Simulation summary

[DFT (PBEsol)] rhombohedral SnCdRb2Cl6 [R-3, No. 148], Ba at the Rb position, substituted fraction x = 1/8 (remark: doubtful): substitution energy = -0.91 eV
[HSE06 hybrid DFT] orthorhombic SnGa3La4 [Pmm2, No. 25], Zn at the Ga position (site 1 of 3), substituted fraction x = 1/12: substitution energy = 1.01 eV